Simulation summary

DFT (r2SCAN) gives KBa₂LaF₈ (I4̄m2, #119) a mean Bader basin volume (K) of 18.8 Å³, a mean Bader basin volume (Ba) of 24.1 Å³, a mean Bader basin volume (La) of 18.3 Å³ and a mean Bader basin volume (F) of 16.2 Å³.
DFT (r2SCAN) predicts that La₂PtCu (Amm2, #38) has a mean Bader basin volume (La) of 24.0 Å³, a mean Bader basin volume (Pt) of 30.2 Å³ and a mean Bader basin volume (Cu) of 23.0 Å³.
DFT (r2SCAN) predicts that SrMg₂Ge (P4/nmm, #129) has a mean Bader basin volume (Sr) of 21.5 Å³, a mean Bader basin volume (Mg) of 18.5 Å³ and a mean Bader basin volume (Ge) of 46.9 Å³.
DFT (r2SCAN) gives CdPt(PO₄)₂ (C2/m, #12) a mean Bader basin volume (Cd) of 14.7 Å³, a mean Bader basin volume (Pt) of 12.0 Å³, a mean Bader basin volume (P) of 2.9 Å³ and a mean Bader basin volume (O) of 13.7 Å³.
DFT (r2SCAN) gives Rh₂HfSn (I4/mmm, #139) a mean Bader basin volume (Rh) of 18.5 Å³, a mean Bader basin volume (Hf) of 12.7 Å³ and a mean Bader basin volume (Sn) of 17.1 Å³.
DFT (r2SCAN) gives Li₆Ir₂Ge (R3̄m, #166) a mean Bader basin volume (Li) of 3.4 Å³, a mean Bader basin volume (Ir) of 35.4 Å³ and a mean Bader basin volume (Ge) of 28.9 Å³.
r²SCAN+U gives Fe₂(CO₃)₃ (R3, #146) a mean Bader basin volume (Fe) of 7.9 Å³, a mean Bader basin volume (C) of 3.1 Å³ and a mean Bader basin volume (O) of 14.1 Å³.
DFT (r2SCAN) predicts that Y₇Pt₂S₂ (Imm2, #44) has a mean Bader basin volume (Y) of 18.8 Å³, a mean Bader basin volume (Pt) of 39.2 Å³ and a mean Bader basin volume (S) of 29.0 Å³.
r²SCAN+U gives Fe2OF3 (Amm2) a mean Bader basin volume (Fe) of 8.6 Å³, a mean Bader basin volume (O) of 13.6 Å³ and a mean Bader basin volume (F) of 12.9 Å³.
DFT (r2SCAN) gives Mg₂In (P1̄, #2) a mean Bader basin volume (Mg) of 10.0 Å³ and a mean Bader basin volume (In) of 47.4 Å³.
DFT (r2SCAN) gives Ni5Pd6Cu (Immm) a mean Bader basin volume (Ni) of 10.9 Å³, a mean Bader basin volume (Pd) of 15.1 Å³ and a mean Bader basin volume (Cu) of 10.9 Å³.
DFT (r2SCAN) predicts that La6IrPt5 (C2/m) has a mean Bader basin volume (La) of 21.6 Å³, a mean Bader basin volume (Ir) of 31.7 Å³ and a mean Bader basin volume (Pt) of 32.1 Å³.
r²SCAN+rVV10 gives Cs₂AgRhBr₆ (Fm3̄m, #225) a mean Bader basin volume (Cs) of 35.6 Å³, a mean Bader basin volume (Ag) of 18.5 Å³, a mean Bader basin volume (Rh) of 14.9 Å³ and a mean Bader basin volume (Br) of 32.2 Å³.
DFT (r2SCAN) gives Nd7Pt3 (P63mc) a mean Bader basin volume (Nd) of 26.8 Å³ and a mean Bader basin volume (Pt) of 34.1 Å³.
r²SCAN+U+rVV10 predicts that AlCrCl₆ (C2, #5) has a mean Bader basin volume (Al) of 4.1 Å³, a mean Bader basin volume (Cr) of 9.0 Å³ and a mean Bader basin volume (Cl) of 27.4 Å³.
DFT (r2SCAN) gives LiSrInO₃ (P2₁/m, #11) a mean Bader basin volume (Li) of 2.5 Å³, a mean Bader basin volume (Sr) of 16.9 Å³, a mean Bader basin volume (In) of 12.2 Å³ and a mean Bader basin volume (O) of 15.5 Å³.